First-principles data

Mo_Si-V_Si pair in tetragonal molybdenum disilicide (MoSi2) in I4/mmm was studied in DFT (PBEsol) (remark: the same calculation in r2SCAN missed its lab check on diffusion in compounds; uses lower magnetic states in which it wasn't relaxed; may not be converged with the cell's size), where its effective E_f of the defect in stoichiometric material at 300 °C equals 5.48 eV.